r2SCAN meta-GGA gives cubic HfSrO3 (at a pressure of 12 GPa) a shear modulus (Hill average) of 125.3 GPa, a Young's modulus (Hill average) of 318.1 GPa, an elastic constant C11 of 480.0 GPa, an elastic constant C12 of 105.1 GPa and an elastic constant C44 of 95.13 GPa. Experiment gives HfSrO3 (orthorhombic perovskite, Pnma) at ambient pressure a shear modulus of 87.9 GPa (ceramic, 298 K, 91% dense, ultrasonic pulse-echo). Experiment gives HfSrO3 (perovskite, Pnma) at ambient pressure a Young's modulus of 194 GPa.
GFN1-xTB (tight binding) gives ordered Sn0.0625Ge0.0625Si0.875 (space group P-42m) a shear modulus (Hill average) of 41.79 GPa, a Young's modulus (Hill average) of 107.3 GPa, an elastic constant C11 of 123.8 GPa, an elastic constant C12 of 61.35 GPa, an elastic constant C13 of 62.28 GPa and an elastic constant C33 of 124.0 GPa.
DFT (PBE) predicts that ordered YGa0.5Al0.5N2 (space group P3m1) has a shear modulus (Hill average) of 39.58 GPa, a Young's modulus (Hill average) of 107.4 GPa, an elastic constant C11 of 182.3 GPa, an elastic constant C12 of 85.24 GPa and an elastic constant C13 of 99.54 GPa.
PET-OMat-S (machine-learned potential) gives ordered Hg0.5Zn0.5Se (space group P63mc) a shear modulus (Hill average) of 19.00 GPa, a Young's modulus (Hill average) of 50.24 GPa, an elastic constant C11 of 70.70 GPa, an elastic constant C12 of 36.02 GPa, an elastic constant C13 of 30.68 GPa and an elastic constant C33 of 88.45 GPa.
DFT (PBEsol) predicts that cubic ZrPbO3 has a shear modulus (Hill average) of 82.28 GPa, a Young's modulus (Hill average) of 212.5 GPa, an elastic constant C11 of 327.3 GPa, an elastic constant C12 of 91.23 GPa and an elastic constant C44 of 64.41 GPa. As measured, it has a C11 of 212.3 GPa (cubic perovskite, single crystal, paraelectric phase, about 151 K above the antiferroelectric transition, Brillouin light scattering) and a C44 of 71.3 GPa (cubic perovskite, single crystal, paraelectric phase, about 151 K above the antiferroelectric transition, Brillouin light scattering).
SevenNet-0 (machine-learned potential) gives AlScO3 (space group R-3) (R3 ordering, 36% unlike pairs) a shear modulus (Hill average) of 83.62 GPa, a Young's modulus (Hill average) of 220.4 GPa, a highest zone-centre vibration of the computed cell of 735.8 cm⁻¹, an energy relative to the R3c order of 59.73 meV/atom, a Poisson's ratio (Hill average) of 0.318 and a longitudinal speed of sound in a polycrystal of 9.022 km/s. Measurements on AlScO3 (perovskite, Pnma) find a shear modulus of 140 GPa (isotropic aggregate) and a longitudinal speed of sound of 10.08 km/s (isotropic aggregate value).
MACE-MPA-0 (machine-learned potential) predicts that CoNiAl2 (space group P3m1) has a shear modulus (Hill average) of 57.87 GPa, a Young's modulus (Hill average) of 153.1 GPa, an elastic constant C11 of 208.0 GPa, an elastic constant C12 of 105.0 GPa, an elastic constant C13 of 96.47 GPa and an elastic constant C33 of 293.1 GPa.
SevenNet-l3i5 (machine-learned potential) predicts that YSc2GaN4 (space group I4/mmm) has a shear modulus (Hill average) of 110.4 GPa, a Young's modulus (Hill average) of 277.2 GPa, an elastic constant C11 of 316.7 GPa, an elastic constant C12 of 92.81 GPa, an elastic constant C13 of 128.4 GPa and an elastic constant C33 of 383.3 GPa.
MACE-MPA-0 (machine-learned potential) gives AlZnScO4 (space group R3m) a shear modulus (Hill average) of 67.23 GPa, a Young's modulus (Hill average) of 178.4 GPa, an elastic constant C11 of 270.1 GPa, an elastic constant C12 of 125.0 GPa, an elastic constant C13 of 118.9 GPa and an elastic constant C33 of 276.3 GPa.
PET-OMat-S (machine-learned potential) gives Rh2CoNiAl4 (space group P4/mmm) a shear modulus (Hill average) of 58.08 GPa, a Young's modulus (Hill average) of 156.8 GPa, an elastic constant C11 of 196.8 GPa, an elastic constant C12 of 171.7 GPa, an elastic constant C13 of 151.4 GPa and an elastic constant C33 of 229.2 GPa.
PET-OMat-S (machine-learned potential) predicts that Pd2PtIrSi4 (space group Pm) has a shear modulus (Hill average) of 72.29 GPa, a Young's modulus (Hill average) of 189.4 GPa, a Poisson's ratio (Hill average) of 0.310, a longitudinal speed of sound in a polycrystal of 5.159 km/s, a transverse speed of sound in a polycrystal of 2.708 km/s and an elastic Debye temperature of 365.6 K.
r2SCAN meta-GGA predicts that ZnCd2SeTe2 (space group P3m1) has a shear modulus (Hill average) of 17.68 GPa, a Young's modulus (Hill average) of 47.11 GPa, an elastic constant C11 of 74.21 GPa, an elastic constant C12 of 34.04 GPa and an elastic constant C13 of 30.78 GPa.
PET-OMat-S (machine-learned potential) gives Hg2CuTi-type CoTi2Si a shear modulus (Hill average) of 45.38 GPa, a Young's modulus (Hill average) of 124.0 GPa, an elastic constant C11 of 203.7 GPa, an elastic constant C12 of 129.7 GPa, an elastic constant C44 of 52.01 GPa and a Poisson's ratio (Hill average) of 0.366.
SevenNet-l3i5 (machine-learned potential) predicts that RuMoSi (space group F-43m) has a shear modulus (Hill average) of 22.12 GPa, a Young's modulus (Hill average) of 64.06 GPa, an elastic constant C11 of 218.8 GPa, an elastic constant C12 of 198.7 GPa, an elastic constant C44 of 37.16 GPa and a Poisson's ratio (Hill average) of 0.448.
rigid-ion Morse (force field) predicts that ordered SrZr0.5Ti0.5O3 (space group Amm2) (remark: doubtful) has a shear modulus (Hill average) of 101.5 GPa, a Young's modulus (Hill average) of 255.0 GPa, a Poisson's ratio (Hill average) of 0.257, a longitudinal speed of sound in a polycrystal of 7.783 km/s, a transverse speed of sound in a polycrystal of 4.452 km/s and an elastic Debye temperature of 621.4 K.
PET-OMat-S (machine-learned potential) predicts that Mg3Zn3In4N8 (space group C2) has a shear modulus (Hill average) of 27.58 GPa, a Young's modulus (Hill average) of 72.41 GPa, a Poisson's ratio (Hill average) of 0.313, a longitudinal speed of sound in a polycrystal of 4.310 km/s, a transverse speed of sound in a polycrystal of 2.249 km/s and an elastic Debye temperature of 309.2 K.
DFT-LDA gives beta-HgS (space group F-43m) a shear modulus (Hill average) of 15.91 GPa, a Young's modulus (Hill average) of 44.23 GPa, an elastic constant C11 of 77.73 GPa, an elastic constant C12 of 61.52 GPa, an elastic constant C44 of 24.93 GPa and a Poisson's ratio (Hill average) of 0.390. In experiments on it, the C11 is 81.3 GPa (β, 300 K), the C12 is 62.2 GPa (cubic) and the C44 is 26.4 GPa (β, 300 K).
PET-OMat-S+D3(BJ) (machine-learned potential) gives ordered InSe0.5S0.5 (space group R3m) a shear modulus (Hill average) of 16.11 GPa, a Young's modulus (Hill average) of 40.61 GPa, an elastic constant C11 of 71.74 GPa, an elastic constant C12 of 25.60 GPa, an elastic constant C13 of 12.59 GPa and an elastic constant C33 of 33.01 GPa.
MACE-MPA-0 (machine-learned potential) predicts that NaLiTa2O6 (space group R3) has a shear modulus (Hill average) of 70.68 GPa, a Young's modulus (Hill average) of 172.7 GPa, an elastic constant C11 of 200.6 GPa, an elastic constant C12 of 41.06 GPa, an elastic constant C13 of 60.78 GPa and an elastic constant C33 of 206.3 GPa.
PET-MAD-S 1.6 (machine-learned potential) predicts that MgPb3Se4 (space group R-3m) has a shear modulus (Hill average) of 24.26 GPa, a Young's modulus (Hill average) of 62.88 GPa, an elastic constant C11 of 77.05 GPa, an elastic constant C12 of 34.20 GPa, an elastic constant C13 of 40.17 GPa and an elastic constant C33 of 80.54 GPa.
r2SCAN meta-GGA gives C40 MoSi2 a shear modulus (Hill average) of 164.8 GPa, a Young's modulus (Hill average) of 396.2 GPa, an elastic constant C11 of 441.2 GPa, an elastic constant C12 of 75.69 GPa and an elastic constant C13 of 129.2 GPa. As measured, MoSi2 (I4/mmm) has a Young's modulus of 407 GPa (ceramic, sintered). As measured, MoSi2 (tetragonal, I4/mmm) has a shear modulus of 166.5 GPa (about 96% dense, 6.041 g/cc).
PET-OMat-S (machine-learned potential) gives fcc La (space group Fm-3m) a shear modulus (Hill average) of 11.11 GPa, a Young's modulus (Hill average) of 28.40 GPa, an elastic constant C11 of 30.52 GPa, an elastic constant C12 of 16.71 GPa and an elastic constant C44 of 15.29 GPa. Measurements on it find a C11 of 34.5 GPa (fcc, single crystal, 298 K, metastable fcc phase), a C12 of 20.4 GPa (fcc, single crystal, 298 K, metastable fcc phase) and a C44 of 18 GPa (fcc). Measurements on La (dhcp, P63/mmc) find a shear modulus of 14.9 GPa and a Young's modulus of 38 GPa.
DFT (PBE) predicts that wurtzite AlN (space group P63mc) has a shear modulus (Hill average) of 120.5 GPa, a Young's modulus (Hill average) of 299.2 GPa, an elastic constant C11 of 372.6 GPa, an elastic constant C12 of 127.2 GPa and an elastic constant C13 of 97.33 GPa. Measurements on it find a shear modulus of 131 GPa (ceramic, average over several tests, plate impact tests), a Young's modulus of 330 GPa (commercial ceramic), a C11 of 410 GPa, a C12 of 149 GPa and a C13 of 99 GPa (wurtzite, 298 K).
PET-OMat-S (machine-learned potential) gives NiFeTiO5 (space group Amm2) a shear modulus (Hill average) of 52.57 GPa, a Young's modulus (Hill average) of 141.0 GPa, a Poisson's ratio (Hill average) of 0.341, a longitudinal speed of sound in a polycrystal of 7.042 km/s, a transverse speed of sound in a polycrystal of 3.458 km/s and an elastic Debye temperature of 513.0 K.